## surface-bound CH3NH2 on silicon-terminated tetragonal WSi2(112)
detailed balance with unit sticking on r²SCAN+rVV10//rev-vdW-DF2 results
remark: the same calculation in rev-vdW-DF2 missed its lab check on binding energies
log10 k_des (s⁻¹) at 200 °C: 2.2
log10 k_des (s⁻¹) at 300 °C: 4.7
log10 k_des (s⁻¹) at 400 °C: 6.4

## Cu substituting for Ni at the Σ3 (111)[1-10] symmetric tilt grain boundary in CsCl-type NiAl, 1.76 solute atoms per nm²
LAK + Landauer transport results
remark: the same calculation in r2SCAN missed its lab check on pure metals' clean boundaries; may not be converged
solute-induced increase in specific grain boundary resistance: 0.012 fΩ m²
ASR (area-specific resistance): 0.730 fΩ m²
average reflection probability R: 44.0 %
area-normalized Landauer conductance: 0.6035 ×10¹⁵ S/m²

## gaseous CH2CHOH
PBE0-D3(BJ) results
dipole moment μ: 0.95 D
energy of the highest occupied molecular orbital (HOMO): -6.88 eV
calculated E_LUMO − E_HOMO: 6.71 eV
zero-point energy: 149.3 kJ/mol
Sm° (T = 298 K): 255 J/(mol K)

## amorphous In-Ga-Zn oxide (In:Ga:Zn = 1:2:1), O atom (bonded to 1 In, 1 Ga and 1 Zn; 2.85 Å from the defect) at an O vacancy holding two H (charge +2; as one H on metal and a hydroxyl; the missing O was bonded to 1 In, 2 Ga and 1 Zn; nearest metals Ga at 1.7 Å, Ga at 2.2 Å, In at 2.4 Å, Zn at 2.5 Å and Zn at 3.6 Å)
LAK on r²SCAN geometries results
remark: such values missed their lab check; a learned potential made the glass
nuclear quadrupole coupling constant C_Q of ¹⁷O: 4.07 MHz

## amorphous InGaZnO4 (cooled at 3 K/ps), O atom (neighbours Ga at 1.83 Å (which has 4 O), Ga at 1.93 Å (5 O), Zn at 2.04 Å (4 O)), defect-free, quenched sample 4, 1 eV broadening, energy scale calibrated to ZnO's measured peak
r²SCAN with a full core hole results
remark: such values missed their lab check; a learned potential made the glass
leading-edge position of the O K-edge XAS at σ_abs = 0.25 Mb: 532.24 eV
center of gravity of the O K-edge absorption from 528 to 548 eV: 538.66 eV
X-ray absorption peak energy Ep (O K edge, 1st of 4 peaks): 534.3 eV
photon energy of O K-edge absorption peak 2 of 4: 537.6 eV
position of the 3rd of 4 oxygen K-edge X-ray absorption peaks: 539.1 eV
E_peak (O K-edge XAS, peak 4 of 4): 545.5 eV

## Ti(N(CH3)2)2Cp adsorbed on N/Ti-terminated TiN(100)
rev-vdW-DF2 results
maximum C-C bond length within the adsorbate: 1.44 angstrom

## bare W(110) surface relative to amorphous SiO2 with 4.1 OH nm⁻², initial uptake of (cyclopentadienyl)tris(dimethylamido)hafnium after the inhibitor 1-hexyne (100 Pa; a full layer wherever it stays), precursor at 10 Pa
transition-state theory on r²SCAN+rVV10 (no better than guessing on published processes) results
remark: this method missed its lab check on sticking probabilities; first steps on ideal surfaces, not a film's selectivity; one patch of a glass that a learned potential made; the slab has a lower form; this approach missed its lab check on selectivity; uptake on W(110) is rough
log10 uptake rate on W(110) minus log10 uptake rate on SiO2 at 150 °C: -63.6
log10 uptake rate on W(110) minus log10 uptake rate on SiO2 at 250 °C: -53.6
log10 uptake rate on W(110) minus log10 uptake rate on SiO2 at 350 °C: -46.7

## non-crystalline In–Ga–Zn oxide with [In]:[Ga]:[Zn] = 4:2:3, O atom (bonded to 2 In, 1 Ga and 1 Zn; 2.93 Å from the defect) at an O vacancy (charge +2; the missing O was bonded to 2 In, 1 Ga and 1 Zn; nearest metals Zn at 2.0 Å, In at 2.3 Å, In at 2.4 Å, Ga at 2.5 Å and Ga at 2.7 Å)
LAK on r²SCAN geometries results
remark: such values missed their lab check; a learned potential made the glass
nuclear quadrupole coupling constant C_Q of ¹⁷O: 2.81 MHz

## isolated neutral He–Os atom pair, lowest electronic state found, relative to the separate atoms
scalar-relativistic PBE0 results
remark: not checked against measurements
pair interaction energy at an interatomic distance of 0.1 Å: 9337.8 eV
pair interaction energy at an interatomic distance of 0.125 Å: 6375.8 eV
pair interaction energy at an interatomic distance of 0.15 Å: 4548.6 eV
pair interaction energy at an interatomic distance of 0.2 Å: 2517.3 eV
pair interaction energy at an interatomic distance of 0.25 Å: 1530.0 eV
pair interaction energy at an interatomic distance of 0.3 Å: 1001.5 eV

## amorphous Al2O3 with 7.2 OH per nm², reaction Ru(tmm)(CO)3 → Ru(tmm)(CO)2* + CO (Ru(tmm)(CO)3 = tricarbonyl(trimethylenemethane)ruthenium) at a full inhibitor layer of (dimethylamino)trimethylsilane (bound by SiMe3(NMe2) + H* → SiC3H9* + C2H7N; 2.7 per nm²), 1.11 nm² cell, gas at 10 Pa
transition-state theory on r²SCAN+rVV10 results
remark: not checked against measurements; a higher saddle may lie on the way; from a constrained structure, not a true saddle; one patch of a glass that a learned potential made; the slab has a lower form; with estimated vibrations
kB T² d ln k/dT for the reaction from the adsorbed state at 250 °C: 3.22 eV
log10 of the attempt frequency for reaction from the adsorbed state in s⁻¹ at 250 °C: 13.4
log k (base 10, k in s⁻¹) for the surface reaction from the adsorbed state at 250 °C: -17.7
log10 of the reaction probability at 250 °C: -29.9

## F-terminated Si(111) with one F per top-layer Si atom, etch step (*Si)3Si• + CH3Cl(g) → (*Si)3SiCl + CH3(g) (the dangling bond taking Cl from CH3Cl), 1.15 nm² cell
r²SCAN+rVV10 results
ΔE_ZPE for the barrier measured from the adsorbed state: -0.06 eV
ZPVE correction to the saddle-point energy relative to isolated reactants: -0.04 eV
zero-point correction to the adsorption energy before reaction: 0.03 eV
ZPVE correction to ΔE_rxn (separated products relative to separated reactants): -0.17 eV

## LuCuSb2 (space group P4/nmm), r2SCAN structure
r²SCAN results
product of bulk resistivity and electron mean free path for current along a, with constant mean free path: 14.2 ×10⁻¹⁶ Ω m²
ρ₀λ product along c (constant mean free path approximation): 40.9 ×10⁻¹⁶ Ω m²
product of bulk resistivity and electron mean free path ρ0λ (constant λ, conductivity averaged over directions): 18.2 ×10⁻¹⁶ Ω m²

## α-cristobalite SiO2(101) with single silanols (one OH per surface Si) at 4.9 per nm², reaction O-H* + Cu(dmap)2 → O-Cu(dmap)* + Hdmap (first ligand exchange; dmap = 1-dimethylamino-2-propoxo), 1.63 nm² cell
r²SCAN+rVV10 results
r(Cu-O), bond formed, in the product geometry: 1.84 angstrom

## FE KNbO3 (tetragonal, P4mm, (001) orientation) between the Rh-terminated faces of two RhAl(001) electrodes shorted together, 17 cation planes thick, ending in KO, CsCl-type RhAl strained to fit the film, abrupt single-domain model
TASK on r²SCAN+rVV10 geometries results
remark: not checked against measurements; the electrode is strained by up to 5.6%; carriers spilled into the film in r2SCAN+rVV10, so barriers and fields reflect a pinned band edge, not the interface
out-of-plane electric field in the film (negative when opposite to the polarization): -3.2 MV/cm

## polar orthorhombic ZrO2 (space group Pca2_1) with 6.25% of the cations replaced by La and 6.25% by Nb, (001) film at +2% biaxial strain, one quasi-random Zr28La2Nb2O64 cell
r²SCAN+rVV10 results
remark: not checked against measurements
a lattice parameter: 5.399 angstrom
unit-cell dimension along the b axis: 5.199 angstrom
lattice parameter c: 5.061 angstrom

## SrIr2B2 (space group Fddd), r2SCAN structure, axes a < b < c
PBEsol + Boltzmann transport with a constant relaxation time results
remark: the same calculation in r2SCAN missed its lab check on Hall coefficients for a constant mean free path; the mean Hall coefficient's sign depends on the scattering that is assumed; so anisotropic that a polycrystal's value can lie far from the mean
ordinary Hall coefficient for B ∥ a and ωcτ ≪ 1 at 295 K (RH < 0 for electrons): 13.8 ×10⁻¹⁰ m³/C
low-field ordinary Hall constant at 295 K for a field applied along the b direction (positive if hole-like): -1.43 ×10⁻¹⁰ m³/C
initial slope dρ_H/dB of the ordinary Hall resistivity at 295 K for B ∥ c (negative if electron-like): -13.6 ×10⁻¹⁰ m³/C
ordinary RH at 295 K (low-field limit, directional average, negative if electron-like): -0.419 ×10⁻¹⁰ m³/C